Ra3GaSbO7 [I4mm] / r²SCAN / heat of formation -2.37 eV per atom
chalcopyrite LiInTe2 [I-42d] / r²SCAN / ion-clamped dielectric constant (r²SCAN) 6.43
ordered Sr0.5Ca0.5TiO3 [No. 63] / Meep, on r2SCAN with the gap of HSE06 / efficiency η of a metalens zone (λ = 532 nm) 47.4 %
BaFe(SO4)2 [No. 2] / r2SCAN+U / G-modulus 29 GPa / Young's modulus 71 GPa